Computed values

We ran mBEEF on YNiAl4Ge2 [R-3m] (remark: doubtful: it includes the strain energy of another functional's geometry) and found that its formation energy is -0.5 eV per atom. When NaIBr6 [P-1] is calculated with DFT-PBEsol, the formation energy is -0.6 eV per atom. We ran WC on Na2LiSbTe4 [I-4] (remark: doubtful: it includes the strain energy of another functional's geometry) and found that its formation energy is -0.5 eV per atom. We ran r²SCAN+SOC on Sr2Pd3CuBi4 [P-4m2] (remark: doubtful: it includes the strain energy of another functional's geometry) and found that its formation energy is -0.5 eV per atom. We ran RPA@r²SCAN on ZrScC4 [P6/mmm] and found that its formation energy is 0.6 eV per atom. When AuCuO2 [R-3m] is calculated with RPA@r²SCAN, the formation energy is 0.1 eV per atom. We ran DFT-HSE06 on cubic SrTaO3 and found that its formation energy is -2.9 eV per atom. When Sc6PtTe2 [P-62m] is calculated with SCAN+rVV10 (remark: doubtful: it includes the strain energy of another functional's geometry), the formation energy is -1.0 eV per atom. We ran PET-OMat-S (machine-learned potential) on Eu2Zn2SiGe [P-6m2] and found that its formation energy is -0.5 eV per atom. When La2Ag2ZnCd [P-3m1] is calculated with r²SCAN+rVV10, the formation energy is -0.3 eV per atom. We ran MACE-MPA-0 (machine-learned potential) on BaSrLiRuO6 [F-43m] and found that its formation energy is -2.0 eV per atom. We ran r²SCAN+D3(BJ) on C6H12Te2 [P-1] and found that its formation energy is 0.0 eV per atom.